Simulation summary

amorphous In-Ga-Zn oxide (In:Ga:Zn = 3:1:1), In atom (bonded to 4 O; to 5 O without the defect; 2.41 Å from the defect) at an O vacancy with one H 2.2 Å away (charge -1; as H on metal; the missing O was bonded to 2 In and 1 Zn; the metals nearest to the vacant site are In at 1.6 Å, Zn at 1.7 Å, In at 2.4 Å, Ga at 3.3 Å and In at 3.5 Å) by DFT (r2SCAN) (remark: not checked against measurements; a learned potential made the glass; it may ionize in a larger cell; metals trap two of the electrons, and in HSE06 such forms are almost never as stable as charge +1; without the cell's charged background, about 0.2 eV higher per unit of positive charge; with the core hole its sign may differ) => initial-state indium 1s core-electron binding energy minus its mean value in the film without defects 0.26 eV, In 1s binding energy shift in the initial-state approximation, relative to the same atom without the defect 0.48 eV
single interstitial Pd atom in a-W₂C, largest-void insertion with ionic relaxation, mean of the per-site values by PBEsol on r²SCAN geometries (remark: the same calculation in r2SCAN missed its lab check; a learned potential made the glass; the glass settled further at some sites; single hops understate the barrier to diffusion) => energy barrier of the most facile single hop 2.01 eV